1. CaRhZn (010) surface in Pnma, film thickness 6.6 Å: PBEsol surface energy σ 1.11 J/m2
2. AuAl (100) surface in Pnma, film thickness 9.3 Å: r2SCAN ⟨d_NN⟩ 2.539 Å, film thickness measured between the outermost atomic centers 7.893 Å, smallest interatomic separation 2.504 Å
3. Fr2SnI4, (100) slab, roughly 12 angstroms thick, using the ordered phase's crystallographic axes, outermost iodine atoms replaced by chlorine: HISS VBM depth below vacuum 5.14 eV
4. TiSnGe2O8 in Immm: LDA hole effective mass (harmonic mean over directions) 1.513 m0
5. TiW3 (010) surface in Immm, film thickness 6.6 Å: PBEsol electron work function 4.85 eV
6. Y2PtGa8 in P4/mmm, neutral C interstitial, 44-atom cell, from the pure elements: HSE06 (remark: doubtful: it includes the strain energy of another functional's geometry) ΔE_f 1.88 eV
7. ScPtAgIn, (110) slab, thickness ≈ 12 Å: HSE06 theoretical band gap E_g 0.00 eV
8. Ba2RhNi in R3m: r²SCAN+rVV10 net magnetic moment μ 0.16 μB/atom
9. Mo3Ir2Cu3 in R32: r²SCAN+SOC electronic density of states near the Fermi level (within about 0.4 eV) 0.650 states/eV per atom
10. MoSn3S4Te4 in Cm: HISS electronic density of states near the Fermi level (within about 0.4 eV) 0.312 states/eV per atom
11. VO in P4/nmm, (001) surface, 4.5 Å film: PBEsol+U net magnetic moment μ 1.46 μB/atom
12. monoclinic WO3 in P21/c, Pb substituting for W (site 2 of 2), 1 in 8: r2SCAN maximum spin magnetic moment on a single atom 0.173 μ_B
13. Cu3AgGe2S6 in P1: BEEF-vdW (remark: doubtful: it includes the strain energy of another functional's geometry) E_mix (ref. Cu2GeS3 and Ag2GeS3, both Cc) 9.798 meV atom⁻¹
14. HfSiO4 in I41/amd, Na substituting for Hf, 25% Na: HSE06 theoretical widest band gap in the vicinity of the Fermi level 4.358 eV, theoretical HOMO-LUMO gap 0.646 eV, net spin magnetisation per cell 3 μ_B, maximum spin magnetic moment on a single atom 0.438 μ_B; vs experimental value: undoped HfSiO4 (amorphous): band gap 6.0 eV
15. hcp nickel, substitutional Au, 1 of 36 replaced: PET-OMat-S (machine-learned potential) substitutional energy 0.65 eV
16. CdZn7Te8 in Cm, Cu atom occupying a Zn lattice site (site 6 of 7), 1 of 21 replaced: HSE06 theoretical widest band gap in the vicinity of the Fermi level 1.834 eV, theoretical HOMO-LUMO gap 0.000 eV
17. V5RhSi2 in P-4m2: HSE06 electronic density of states near the Fermi level (within about 0.4 eV) 0.476 states/eV per atom
18. AgZn2Ga in R3m, In atom occupying a Zn lattice site (site 1 of 2), dopant: In, 12.5%: r2SCAN electronic density of states near the Fermi level (within about 0.4 eV) 0.298 states/eV per atom
19. YZr5N6 (010) surface in C2/m, film thickness 4.9 Å: r2SCAN surface energy σ 3.17 J/m2
20. TaFe2Pt in I-4m2, (100) surface, 3.7 Å film: HSEsol theoretical band gap E_g 0.00 eV
21. NbPt2, (110) slab, thickness ≈ 10 Å: WC theoretical band gap E_g 0.00 eV
22. Sc4AsSbBi2 in P2/m, Sn substituting for Sb, 1 in 4: PBEsol substitutional energy 1.03 eV
23. LiCrSe2, (11-20) slab, roughly 7 Å in thickness, corresponding to a {110} face of the cubic parent: HSEsol maximum spin magnetic moment on a single atom 3.146 μ_B
24. LaCo2Zn5 in Immm: r2SCAN electronic density of states near the Fermi level (within about 0.2 eV) 0.537 states/eV per atom